First-principles data

crystal; symmetry; theory; result
MnN5Y4; Pmmm; DFT (r2SCAN); magnetic moment 0.04 μB/atom
Zn2FeV3O11; P-1; r²SCAN+U; density 4.13 g/cm³